[DFT-LDA] orthorhombic Sc₃Y₂N₅ in #71: bulk modulus = 202 GPa
[GGA-PBEsol] tetragonal VNbTa₂Se₁₆ in #97: volume = 21.7 Å³ per atom
[DFT-LDA] Ba4Sn3PbS8 in P1: volume = 27.5 Å³ per atom
[r²SCAN] tetragonal TiZrCaPbO₆ in #82: density = 6.318 g/cm³, mean distance to the nearest neighbour = 2.095 Å, lattice constant a = 5.588 Å, lattice constant c = 8.120 Å, mean distance from Ti to its 6 nearest neighbours = 1.969 Å, mean distance from Zr to its 6 nearest neighbours = 2.089 Å
[r²SCAN] BiSc2SbTe6, sheet (remark: doubtful): ionization energy = 5.37 eV
[PBEsol+D3] monoclinic Cd₄BeSe₂Te₃ in #8: electron effective mass = 0.07 electron masses
[GGA-PBE] trigonal TaHf₂S₅Se in #156: density of states within about 0.4 eV of the Fermi level = 0.239 states/eV per atom
[DFT-LDA] orthorhombic boron nitride in #42, neutral H interstitial (Hᵢ), 24-atom cell (remark: doubtful: the moment doesn't fit the electron count, so bands are partly filled on this k-mesh): net spin moment of the cell = 0.531 μB, largest spin moment on one atom = 0.018 μB